Ni2 P2 Sr1 Y1 in P-3m1, No. 164 / DFT (r2SCAN) / EFG V_zz (Sr): -5.43 ×10²¹ V/m² / asymmetry parameter of the electric field gradient at Sr: 0.00 / absolute value of the nuclear quadrupole coupling constant of strontium: 40.0 MHz / maximum strontium nuclear quadrupole resonance (NQR) frequency: 6.67 MHz / EFG V_zz (Y): -1.98 ×10²¹ V/m² / asymmetry parameter of the electric field gradient at Y: 0.00
C2 Cr2 La2 N1 in C2/m, No. 12 / DFT (r2SCAN) / EFG V_zz (La): -12.2 ×10²¹ V/m² / asymmetry parameter of the electric field gradient at La: 0.71 / absolute value of the nuclear quadrupole coupling constant of lanthanum: 60.8 MHz / maximum lanthanum nuclear quadrupole resonance (NQR) frequency: 12.3 MHz / EFG V_zz (Cr): -3.52 ×10²¹ V/m² / asymmetry parameter of the electric field gradient at Cr: 0.47